Calculated properties

compound & space group & functional & result \\
\hline
InAlF$_6$ & #148 & r2SCAN+rVV10 & hole mass in the heaviest direction 6.88 mₑ; holes' distance to the next band at their edge 0.12 eV; electrons' least distance to the next band, among the states near their edge 5.00 eV; holes' least distance to the next band, among the states near their edge 0.00 eV \\
F–Si–NH–Si–Br dimers & - & VASP (PBE, initial state) & Si 2p shift of the right atom 0.77 eV \\
corundum-type thulium(III) sulfide & - & DFT-r2SCAN & formation energy -2.4 eV per atom \\
Ge impurity in strained Si(001) under Sb (ε = −3%, Δμ_Sb = −0.32 eV) & - & DFT-r2SCAN & surface energy 0.697 J/m²; clearing potential -0.983 eV; distance to a phase boundary 0.66 eV; segregation energy -0.0436 eV \\